{"formula": "wurtzite AlN co-doped with Zn (37.5% of cation sites) and Mo (12.5% of cation sites)", "case": "stress-free, one quasi-random Al24Zn18Mo6N48 cell", "xc": "DFT-HSE06", "remark": "not checked against measurements; only r2SCAN+rVV10 found the lowest electronic state; an electronic state is unsure", "lattice constant a [Å]": 3.219, "lattice constant c [Å]": 5.108}
{"formula": "In-Ga-Zn oxide (amorphous, 5:1:3 metal atomic ratio)", "case": "In atom (bonded to 5 O; to 6 O without the defect; 2.49 Å from the defect) at an O vacancy (charge 0; the missing O was bonded to 2 In, 1 Ga and 1 Zn; nearest metals Ga at 1.7 Å, Zn at 1.7 Å, In at 2.5 Å, In at 3.0 Å and Ga at 3.5 Å)", "xc": "LAK on r2SCAN geometries", "remark": "such values missed their lab check, which had only other elements; a learned potential made the glass", "quadrupole coupling C_Q of ¹¹⁵In [MHz]": -151}
{"formula": "bare W(110)", "case": "reaction [C5H7O2]* + Mo(CO)6 → [C5H7O2]Mo(CO)5* + CO at a full inhibitor layer of acetylacetone (enol) (bound by Hacac → C5H7O2* + ½ H2; 2.7 per nm²), 1.48 nm² cell, gas at 10 Pa", "xc": "transition-state theory on optB88-vdW//r2SCAN+rVV10", "remark": "not checked against measurements; with estimated vibrations", "log10 of the rate constant of the reaction from the adsorbed state in s⁻¹ (250 °C)": -8.0}
{"formula": "clean TiN(100) versus NH2/NH-terminated amorphous Si3N4 (4.3 and 4.3 nm⁻², respectively)", "case": "initial uptake of tricarbonyl(trimethylenemethane)ruthenium after the inhibitor trichloro(propyl)silane (100 Pa; a full layer wherever it stays), precursor at 10 Pa", "xc": "transition-state theory on optB88-vdW//r2SCAN+rVV10 (no better than guessing on published processes)", "remark": "r2SCAN+rVV10 missed its lab check on sticking probabilities; first steps on ideal surfaces, not a film's selectivity; one patch of a glass that a learned potential made; the limits are for a further step that takes 1 s or no time; the slab has a lower form; this approach missed its lab check on selectivity; uptake on Si3N4 is rough; uptake on TiN(100) is rough", "lower limit of log10 of the uptake rate on TiN(100) over that on Si3N4 (250 °C)": 8.9, "lower limit of log10 of the uptake rate on TiN(100) over that on Si3N4 (350 °C)": 5.3, "upper limit of log10 of the uptake rate on TiN(100) over that on Si3N4 (250 °C)": 11.1, "upper limit of log10 of the uptake rate on TiN(100) over that on Si3N4 (350 °C)": 9.0}